rev-vdW-DF2 run on Ge2SeS (Pmc21) finished: energy relative to the composition-weighted average of GeSe and GeS in their Pnma forms = 6.495 meV/atom